First-principles data

[HSEsol] iridium oxide (IrO2) in Pa-3, #205, palladium atom occupying an iridium lattice site, substituted fraction x = 1/16: DOS near EF (about ±0.4 eV) = 0.472 states/eV per atom